r2SCAN predicts that zinc-blende AlAs (F-43m) (remark: doubtful: it includes the strain energy of another functional's geometry) has a formation energy of -0.63 eV per atom. Experimentally, it has a formation enthalpy of -27 kcal/mol.

PET-OMat-S (machine-learned potential) gives Al2Ni3Sb2 (Cm) a formation energy of -0.33 eV per atom.